DFT results

[r2SCAN] FePtMnNi5 [P4/mmm]: average DOS within approximately ±0.2 eV of the Fermi level = 0.809 states/eV per atom, spin polarisation in the vicinity of the Fermi level = -59.54 %, maximum spin magnetic moment on a single atom = 3.767 Bohr magnetons